Calculated properties

## acac adsorbed on Al/Rh-terminated RhAl(110), acac: acetylacetonate
rev-vdW-DF2 results
remark: this method missed its lab check
formation energy relative to CH4(g), H2O(g) and H2(g): 4.00 eV